DFT results

According to TPSS, Na4SeS (P4/mmm, no. 123) has an alloy formation enthalpy from the Fm-3m parent compounds Na2Se and Na2S of 5.003 meV atom⁻¹.